Simulation summary

| Crystal | Symmetry | Case | Functional | Result |
|---|---|---|---|---|
| β-Nb2C | P-31m | - | optB88-vdW | density of electronic states g(E) within roughly 0.4 eV on either side of the Fermi level 0.502 states/eV per atom |
| HfNbSn2S8 | - | neutral Hf-on-Sn antisite (site 1 of 2) in a sheet, 36-atom cell | r²SCAN+D3(BJ)-ATM | density of electronic states g(E) within roughly 0.4 eV on either side of the Fermi level 0.267 states/eV per atom |
| Sr2MnO3Cl | P4/nmm | - | LDA | density of electronic states g(E) within roughly 0.4 eV on either side of the Fermi level 0.193 states/eV per atom; spin polarization P close to the Fermi level 90.43 %; maximum atom-resolved spin moment 3.507 μ_B |
| In3Ga3PSb5 | Pmm2 | - | TASK | density of electronic states g(E) within roughly 0.4 eV on either side of the Fermi level 0.018 states/eV per atom |